{"formula": "wurtzite AlN", "sg": "P63mc", "case": "Si on Al's site next to Zn on Al's site, charge +1, spin 1/2, about C1 symmetry, nucleus: Al with 4 N at 1.86 to 1.92 Å, 1.9 Å from the atom with the most spin", "xc": "DFT-HSE06", "remark": "the isotropic part lacks core polarization", "isotropic component of the aluminum-27 hyperfine interaction [MHz]": -25.7, "b(²⁷Al) = (A∥ − A_iso)/2 [MHz]": 1.23}
{"formula": "sapphire (Al2O3)", "case": "yttrium-vacancy pair (Y_Al–V_O), charge +1, spin 1/2, about C1 symmetry, nucleus: Al with 5 O at 1.82 to 1.95 Å, with the most spin", "xc": "DD-PBE0 on HSE06 geometries", "remark": "the isotropic part lacks core polarization", "isotropic component of the aluminum-27 hyperfine interaction [MHz]": 176, "b(²⁷Al) = (A∥ − A_iso)/2 [MHz]": 16.3}